1. anticotunnite cesium selenide, started as Pnma: DFT-PBE (remark: doubtful: it includes the strain energy of another functional's geometry) formation energy -1.1 eV/atom
2. trigonal NiAu2In3 (P3m1): DFT-r2SCAN (remark: doubtful: it includes the strain energy of another functional's geometry) formation energy 0.0 eV/atom
3. trigonal InGa2BP4 (P3m1), P3m1 order with 10% unlike pairs: DFT-PBE formation energy -0.1 eV/atom
4. rhombohedral ordered CoGe0.25Si0.75 (R3): DFT-PBE (remark: doubtful: it includes the strain energy of another functional's geometry) formation energy -0.5 eV/atom
5. tetragonal strontium zirconate: DFT-PBE (remark: doubtful) formation energy -3.3 eV/atom; vs measured: SrZrO3 (Pnma): formation enthalpy -1767.3 kJ/mol (298 K)
6. rhombohedral As2FeAlSe6 (R3m): DFT-PBEsol formation energy -0.1 eV/atom
7. tetragonal Ga2BiSe4 (P4/nnc): MS2 (remark: doubtful: it includes the strain energy of another functional's geometry) formation energy -0.5 eV/atom
8. RuNiGa2 (P4/mmm): DFT (LDA) formation energy -0.4 eV/atom
9. La2ZnNbO6 (P4/mmm): DFT-PBEsol formation energy -2.7 eV/atom
10. trigonal B2NP (P-3m1): DFT-PBEsol formation energy 1.0 eV/atom
11. Hf2ZrNbO8 (Pmm2): MACE-MPA-0 (machine-learned potential) formation energy -3.3 eV/atom
12. InGaBi2 (P3m1): DFT-r2SCAN formation energy 0.0 eV/atom
13. tetragonal CaCoP (I41md): DFT-PBE formation energy -0.8 eV/atom
14. trigonal HfZr2CN2 (P3m1): AM05 formation energy -1.6 eV/atom
15. trigonal Ag3ClBr2 (P-3m1): SevenNet-0 (machine-learned potential) formation energy -0.4 eV/atom
16. monoclinic EuHfCu7 (C2/m): PBE+U formation energy 0.0 eV/atom
17. trigonal AuYSe2 (P3m1): SevenNet-0 (machine-learned potential) (remark: doubtful: it relaxed to a cell whose proportions differ from the given one's by over 8%) formation energy -1.1 eV/atom
18. PbHgSSe (Pmm2): PET-OMat-S (machine-learned potential) formation energy -0.2 eV/atom
19. tetragonal FeAu2Ni (P4/mmm): WC formation energy 0.1 eV/atom
20. hexagonal V6AlSiC4 (P-6m2): PET-OMat-S (machine-learned potential) formation energy -0.6 eV/atom
21. monoclinic ordered Cd0.5Zn0.5S0.75Se0.25 (Pm): PBE+D3 formation energy -0.8 eV/atom
22. hexagonal Na2CdSnO4 (P-6m2): DFT-PBEsol (remark: doubtful: it includes the strain energy of another functional's geometry) formation energy -1.4 eV/atom
23. hexagonal AgCuN (P63/mmc): DFT-PBE formation energy 0.8 eV/atom
24. orthorhombic MoCoIr (Imma): DFT-r2SCAN (remark: doubtful: it includes the strain energy of another functional's geometry) formation energy 0.1 eV/atom